First-principles data

orthorhombic K₂GeAs₂ (space group No. 72), (010) facet by r2SCAN+rVV10 → semilocal electron affinity 1.91 eV, semilocal ionisation energy 3.00 eV
trigonal ordered Zr₀.₅Ti₁.₅InN (space group No. 156) by r2SCANh → net magnetic moment 0.03 μB/atom